## N vacancy near the interface of Si3N4 on the polar faces of Al0.25Ga0.75N, 4.0 Å into the amorphous Si3N4 from interface 2, the N face, (000-1), of Al0.25Ga0.75N against Si3N4, at a site bonded to 3 Si
r²SCAN results
remark: one site in one model; one charge is only metastable; the same calculation in HSE06 missed its lab check
transition level above valence band of Al0.25Ga0.75N (+1/0): 3.27 eV